Simulation summary

Compound  System  Functional  Remark  ΔE_ads of the pre-reaction complex (negative when bound) [eV]  Reaction energy with reactants and products at infinite separation [eV]  Reaction energy ΔE from non-interacting reactants to adsorbed products, desorption not included [eV]  Gaseous product desorption energy [eV]
α-cristobalite SiO2(101) with 4.9 single silanols per nm²  reaction O-Al(OH)(OiPr)* + H2O → O-Al(OH)2* + iPrOH (co-reactant's ligand exchange; following O-H* + AlMe2(OiPr) → O-AlMe(OiPr)* + CH4 and then O-AlMe(OiPr)* + H2O → O-Al(OH)(OiPr)* + CH4; the grafted Al is bonded to one O and one OH of the surface), 1.63 nm² cell  r2SCAN+rVV10  not checked against measurements  -1.05  0.17  -0.85  1.02